Pd2AgCu5 in I4/mmm, neutral Pd vacancy, 32-atom cell, from the pure elements | HSE06 (remark: doubtful: it includes the strain energy of another functional's geometry) | formation energy 1.70 eV
ZnN6 in C2, neutral vacant N site (site 6 of 8), Zn-rich case, periodic cell with 42 atoms | r2SCAN | formation energy 0.60 eV
Ti2Sn3SSe9 in P1, neutral antisite S on the Se sublattice (site 8 of 9), 30-atom supercell, referenced to the pure elements | r²SCAN+D3(BJ) (remark: doubtful: it includes the strain energy of another functional's geometry) | formation energy -0.26 eV
Sn3Ge3Si in Imm2, neutral Si interstitial, 28-atom cell, from the pure elements | PBEsol | formation energy 1.73 eV
GeSi3 in P3m1, neutral vacant Si site (site 4 of 6), Ge-rich case, periodic cell with 32 atoms | OFR2 | formation energy 3.29 eV
MgScPd6 in P4/mmm, neutral Mg-on-Pd antisite (next to 8 Pd and 4 Sc), 32-atom cell, from the pure elements | MACE-MPA-0 (machine-learned potential) | formation energy -0.66 eV
MgCdZn4S6 in R3, neutral vacant S site (next to 1 Cd, 1 Mg and 2 Zn), 48-atom supercell, referenced to the pure elements | vdW-DF-C09 (remark: doubtful: it includes the strain energy of another functional's geometry) | formation energy 3.24 eV
VS2N3Br2 in P-1, neutral vacant N site (site 1 of 3), 32-atom supercell, referenced to the pure elements | r²SCAN+D3(BJ)-ATM | formation energy -0.42 eV